DFT results

| formula | functional | remark | result |
|---|---|---|---|
| amorphous HfAlON (27.7 at.% Hf, 8.8 at.% Al, 53.4 at.% O and 10.2 at.% N) | r2SCAN+rVV10 | a learned potential made the glass | gravimetric density 8.522 g/cm3; E-modulus 153 GPa; average cation coordination number 5.90; mean nearest-neighbour bond distance 2.065 Å; formation energy -3.26 eV/atom |
| amorphous silicon lanthanum aluminum oxide (La/(Si+La+Al) = 0.15, Al/(Si+La+Al) = 0.09) | a learned potential | - | specific mass 2.849 g/cm3; number of atoms per unit volume 66.20 atoms/nm³; average cation coordination number 4.393 |
| amorphous Sb59As9Se32 | r2SCAN with HSE06's shift | a learned potential made the glass | refractive index (1550 nm) 5.028 |
| amorphous ZrHfSiSrON (15.1 at.% Zr, 10.4 at.% Hf, 7 at.% Si, 6.2 at.% Sr, 41.7 at.% O and 19.6 at.% N) | r²SCAN | a learned potential made the glass | static k value 17.6 |
| amorphous GeS (atomic ratio Ge:S = 25:75) | a learned potential | - | specific mass 2.263 g/cm3; number of atoms per unit volume 32.29 atoms/nm³; mean coordination number 2.505 |
| amorphous AlYHfON (21.1 at.% Al, 12.8 at.% Y, 7.4 at.% Hf, 44.6 at.% O and 14.1 at.% N) | r2SCAN+rVV10 | a learned potential made the glass | gravimetric density 5.234 g/cm3; E-modulus 143 GPa; average cation coordination number 5.20; mean nearest-neighbour bond distance 2.074 Å; formation energy -3.01 eV/atom |
| amorphous niobium titanium germanium oxide (Ti/(Nb+Ti+Ge) = 0.3, Ge/(Nb+Ti+Ge) = 0.12) | r2SCAN with HSE06's shift | a learned potential made the glass | theoretical E_Tauc 4.14 eV; refractive index (633 nm) 2.156 |
| amorphous tin gallium germanium tungsten oxide (Ga/(Sn+Ga+Ge+W) = 0.14, Ge/(Sn+Ga+Ge+W) = 0.06, W/(Sn+Ga+Ge+W) = 0.06) | r²SCAN | a learned potential made the glass | static k value 13.3 |